An aluminum-on-gallium substitution (Al_Ga) in B1 GaN (12.5% Al) was studied in HISS, where its calculated largest spacing between adjacent energy levels near the Fermi level equals 2.877 eV and its calculated E_gap (HOMO-LUMO) equals 2.877 eV. When undoped GaN (2H, P63mc) is measured, the band gap is 3.39 eV (direct).
Cd substituting for Au (site 2 of 3) in La2Au4CuGa3 in P-4m2 (1 in 16) was studied in DFT-PBEsol, where its cell parameter a equals 4.434 angstrom, its length of lattice vector c equals 10.24 angstrom, its average bond length at the dopant site (4 nearest neighbors) equals 2.691 angstrom and its ΔV/V (per-atom volumes) equals 0.454 %.